## cubic diamond (carbon), interstitial iron, q = -2
HSE06 (partly with r2SCAN force constants) + T-matrix results
remark: not checked against measurements; from a small supercell, whose images affect the defect strongly
phonon frequency at the scattering resonance: 8.1 THz

## cubic gallium monoarsenide, interstitial hydrogen, q = -1
HSE06 (partly with r2SCAN force constants) + T-matrix results
remark: not checked against measurements; the defect's scattering is probably a little low; a weak resonance can come from the cell's size; from a small supercell, whose images affect the defect strongly
phonon frequency at the scattering resonance: 1.7 THz

## 3C-carborundum [F-43m], substitutional iron on the carbon site, q = +2, 2S = 2, relaxed to a structure like Fe_i + adjacent vacancy
r2SCAN + T-matrix results
remark: not checked against measurements; the defect's scattering is probably a little low; a weak resonance can come from the cell's size; leaves out scattering by the defect's spin or reorientation
phonon frequency at the scattering resonance: 4.0 THz

## diamond cubic elemental silicon, interstitial boron, q = +1
r2SCAN + T-matrix results
remark: not checked against measurements
phonon frequency at the scattering resonance: 7.5 THz